Task: estimate the r2SCAN meta-GGA result for Co2Y2I in R-3m.
Answer: density 5.93 g/cm3, energy relative to competing phases 14 meV per atom, E_coh 4.37 eV per atom and total density of states (TDOS) at EF 0.40 per eV per atom

Q: What does r2SCAN meta-GGA give for SnZr2Ga4O12 in C2/m?
A: The V/N is 12.1 A^3/atom.

Task: estimate the r2SCAN+rVV10 result for AsClF4 in Imm2.
Answer: density 2.85 g/cm3, energy relative to competing phases 53 meV per atom and E_coh 3.24 eV per atom

Task: estimate the VASP (PBE, initial state) result for a surface with H3CO–Si(O)–O–Si–Br dimers at a strain of +1%.
Answer: O 1s CLS -0.42 eV, Si 2p CLS (left atom) 0.72 eV and Si 2p CLS (right atom) 1.05 eV

Q: What does r2SCAN meta-GGA give for Ag2Si2O5 in Pc (remark: without LO-TO splitting)?
A: The highest Γ-point phonon frequency is 1176 cm⁻¹.

Task: estimate the VASP (PBE, half hole) result for the F–Si(O)–Si–Br dimer at a strain of +2%.
Answer: Si 2p CLS (right atom) 0.48 eV

Task: estimate the PBEsol against the same mixture result for GaHf5Ge3 in P63/mcm (compare: mixture).
Answer: energy above the competing phase assemblage at the GGA-PBEsol level 34 meV per atom

Q: What does r2SCAN+rVV10 give for hafnon (HfSiO4)?
A: The density is 6.99 g/cm3, the energy relative to competing phases is -50 meV per atom and the E_coh is 7.33 eV per atom.
Experiment gives HfSiO4 (I41/amd) a density of 6.97 g/cm³ (hafnon, calculated from X-ray cell, synthetic).

Task: estimate the r2SCAN meta-GGA result for Al20Mg2Sc in Amm2.
Answer: V/N 17.0 A^3/atom

Q: What does VASP (PBE, half hole) give for F–Si(O)(O)–O–Si(NH)–H dimers at +1% strain?
A: The O 1s CLS is -0.22 eV and the Si 2p CLS (right atom) is 1.29 eV.

Q: What does our DFT code (PBEsol) give for Si: the Si(001) surface with 1 B, 2 P and 1 H added, structure 033cca?
A: The E − E_start is -0.27 eV.

Q: What does r2SCAN meta-GGA give for InZnLi3S4 in Pc?
A: The formation enthalpy is -1.19 eV per atom.